Computed values

Compound & Space group & System & expt. & Method & Result \\
\hline
InTaS4 & P2/m & - & - & r2SCAN+rVV10 & volume 22.1 Å³/atom \\
NbAl$_2$C$_3$ & P6$_3$/mmc & - & - & r2SCAN+rVV10 & volume 11.3 Å³/atom \\
LaRhGa4Ge2 & P4/mmm & - & - & r²SCAN & formation energy -0.55 eV/atom \\
α-Fe2O3 & R-3c & (10-14) surface & Fe2O3 (R-3c): mean surface energy = 1.357 J/m² & r2SCAN+U & surface energy 1.53 J/m2 \\
Ba$_3$SrO$_3$ & C2/m & - & - & r²SCAN & formation energy -2.38 eV/atom \\
Ti$_3$NbFe$_6$Sb$_4$ & Cmm2 & - & - & r²SCAN & formation energy -0.17 eV/atom \\
CoMoF$_5$ & I$\bar{4}$ & - & - & r2SCAN+U & net magnetic moment 0.00 μB/atom \\
AuSn$_2$SiAs$_3$ & P1 & - & - & r2SCAN+rVV10 & formation energy -0.07 eV/atom \\
Fe(BF4)F & C2/c & - & - & r2SCAN+U & formation energy -2.85 eV/atom \\
Ba$_2$SrFeN$_3$ & R$\bar{3}$ & - & - & r²SCAN & density 5.11 g/cm³; energy above competing phases 12 meV/atom; cohesive energy 4.31 eV/atom \\
MnCr5N3 & Cm & - & - & r²SCAN & net magnetic moment 0.00 μB/atom \\
Y$_2$Mn$_2$Te$_5$ & R$\bar{3}$m & - & - & r2SCAN+rVV10 & net magnetic moment 0.00 μB/atom \\